Computed values

compound  symmetry  functional  result
VPd$_{2}$Pt$_{6}$ intermetallic  C2/m  r2SCAN meta-GGA  Bader partial charge averaged over V sites 1.31 e; Bader partial charge averaged over Pd sites -0.08 e; Bader partial charge averaged over Pt sites -0.19 e
yttrium manganese gallium oxide (YMnGaO$_{5}$)  Pbam  r2SCAN+U  hole effective mass along the c axis 1.3 m₀; hole effective mass along b 4.8 m₀; hole effective mass along the a axis 10 m₀
BaCaMgSbAs  Cmc21  r2SCAN+rVV10  bulk elastic modulus 42 GPa
Hf$_{2}$Mn$_{3}$Ir intermetallic  R-3m  r2SCAN meta-GGA  N(E$_{F}$) with SOC 0.74 per eV per atom; cohesive energy with SOC 5.19 eV/atom